According to r2SCAN+rVV10, the etch step (*CH2)SiF2(CH3) + HF(g) + NH3(g) → *CH3 + NH3(g) + SiF3(CH3)(g) (HF breaking the last Si-C back bond, with NH3 as the proton's relay) on low-cristobalite SiO2(101) carrying 4.9 single silanol (≡Si–OH) sites per nm² (supercell cross-section 1.63 nm²) has a Δμ per cell along the outward normal (final minus initial surface, any gaseous product removed) of 0.18 e Å.

According to r2SCAN+rVV10, the etch step (*Si)2(*SiH)SiBr + HCl(g) → (*Si)2SiBrCl + *SiH2 (HCl breaking the Si-Si dimer bond) on Si(100)-(2×1):H with one H per dimer atom (supercell cross-section 1.18 nm²) has a Δμ per cell along the outward normal (final minus initial surface, any gaseous product removed) of 0.01 e Å.